RPBE//r2SCAN+rVV10 predicts that the reaction O-InEt2* + NH3 → O-InEt(NH2)* + C2H6 (co-reactant's ligand exchange; following O-H* + InEt3 → O-InEt2* + C2H6; the grafted In is bonded to one O and one OH of the surface) on α-cristobalite SiO2(101) slab with 4.9 single Si–OH groups per square nanometer of surface (1.63 nm² surface cell) (remark: r2SCAN+rVV10 missed its lab check on barriers; a lower path may exist) has an energy barrier relative to the adsorbed reactants of 1.40 eV, an E_TS relative to the separated reactants of 0.78 eV and an E_a,rev (from adsorbed products) of 1.40 eV.